r²SCAN predicts that monoclinic Ag3ZnIn2 in C2/c has a states at the Fermi level per eV per atom of its element (Ag 4d) of 0.046, a states at the Fermi level per eV per atom of its element (Zn 3d) of 0.006, a states at the Fermi level per eV per atom of its element (In 5s) of 0.10 and a states at the Fermi level per eV per atom of its element (In 5p) of 0.41.

r²SCAN gives orthorhombic V2Rh5Pt in Amm2 a states at the Fermi level per eV per atom of its element (V 3d) of 0.44, a states at the Fermi level per eV per atom of its element (Rh 4d) of 0.60 and a states at the Fermi level per eV per atom of its element (Pt 5d) of 0.42.

r²SCAN predicts that BaMgPt2Zn in I-4m2 has a states at the Fermi level per eV per atom of its element (Ba 5d) of 0.41, a states at the Fermi level per eV per atom of its element (Pt 5d) of 0.18 and a states at the Fermi level per eV per atom of its element (Zn 3d) of 0.007.

r²SCAN gives La18Co28In3 in I4/mmm a states at the Fermi level per eV per atom of its element (La 5d) of 0.54, a states at the Fermi level per eV per atom of its element (La 4f) of 0.080, a states at the Fermi level per eV per atom of its element (Co 3d) of 0.44, a states at the Fermi level per eV per atom of its element (In 5s) of 0.026 and a states at the Fermi level per eV per atom of its element (In 5p) of 0.54.

r²SCAN predicts that tetragonal Ca5Ga2Si in I4/mcm has a states at the Fermi level per eV per atom of its element (Ca 3d) of 0.47, a states at the Fermi level per eV per atom of its element (Ga 4s) of 0.007, a states at the Fermi level per eV per atom of its element (Ga 4p) of 0.87 and a states at the Fermi level per eV per atom of its element (Si 3p) of 0.37.

r²SCAN predicts that tetragonal BaMnGe in P4/nmm has a states at the Fermi level per eV per atom of its element (Ba 5d) of 0.096, a states at the Fermi level per eV per atom of its element (Mn 3d) of 0.095, a states at the Fermi level per eV per atom of its element (Ge 4s) of 0.001 and a states at the Fermi level per eV per atom of its element (Ge 4p) of 0.094.

r²SCAN+rVV10 gives tetragonal Ba2Pd4Bi3Sb in P-4m2 a states at the Fermi level per eV per atom of its element (Ba 5d) of 0.48, a states at the Fermi level per eV per atom of its element (Pd 4d) of 0.32, a states at the Fermi level per eV per atom of its element (Bi 6s) of 0.029, a states at the Fermi level per eV per atom of its element (Bi 6p) of 0.64, a states at the Fermi level per eV per atom of its element (Sb 5s) of 0.085 and a states at the Fermi level per eV per atom of its element (Sb 5p) of 0.35.

r²SCAN gives orthorhombic TaNb6V in Cmmm a states at the Fermi level per eV per atom of its element (Ta 5d) of 1.18, a states at the Fermi level per eV per atom of its element (Nb 4d) of 1.02 and a states at the Fermi level per eV per atom of its element (V 3d) of 1.06.

r²SCAN predicts that tetragonal V5Cr4Ru in P4/mmm has a states at the Fermi level per eV per atom of its element (V 3d) of 0.71, a states at the Fermi level per eV per atom of its element (Cr 3d) of 0.51 and a states at the Fermi level per eV per atom of its element (Ru 4d) of 0.24.

r²SCAN predicts that hexagonal Hf5Al3N in P6_3/mcm has a states at the Fermi level per eV per atom of its element (Hf 5d) of 0.83, a states at the Fermi level per eV per atom of its element (Al 3p) of 0.20 and a states at the Fermi level per eV per atom of its element (N 2p) of 0.055.

r²SCAN gives orthorhombic Y2Zn in Pnma a states at the Fermi level per eV per atom of its element (Y 4d) of 0.39 and a states at the Fermi level per eV per atom of its element (Zn 3d) of 0.009.

r²SCAN gives rhombohedral RbCu4P2 in R-3m a states at the Fermi level per eV per atom of its element (Cu 3d) of 0.15 and a states at the Fermi level per eV per atom of its element (P 3p) of 0.40.

r²SCAN predicts that orthorhombic SrYRh2In4 in Amm2 has a states at the Fermi level per eV per atom of its element (Sr 4d) of 0.31, a states at the Fermi level per eV per atom of its element (Y 4d) of 0.67, a states at the Fermi level per eV per atom of its element (Rh 4d) of 0.44, a states at the Fermi level per eV per atom of its element (In 5s) of 0.052 and a states at the Fermi level per eV per atom of its element (In 5p) of 0.40.

r²SCAN gives tetragonal Y2ZrIn in P4/mmm a states at the Fermi level per eV per atom of its element (Y 4d) of 0.70, a states at the Fermi level per eV per atom of its element (Zr 4d) of 0.64, a states at the Fermi level per eV per atom of its element (In 5s) of 0.019 and a states at the Fermi level per eV per atom of its element (In 5p) of 0.35.

r²SCAN predicts that monoclinic YPt3Si2 in C2/m has a states at the Fermi level per eV per atom of its element (Y 4d) of 0.57, a states at the Fermi level per eV per atom of its element (Pt 5d) of 0.37 and a states at the Fermi level per eV per atom of its element (Si 3p) of 0.38.

r²SCAN gives tetragonal Ti5Mn4Pt in P4/mmm a states at the Fermi level per eV per atom of its element (Ti 3d) of 0.36, a states at the Fermi level per eV per atom of its element (Mn 3d) of 0.49 and a states at the Fermi level per eV per atom of its element (Pt 5d) of 0.17.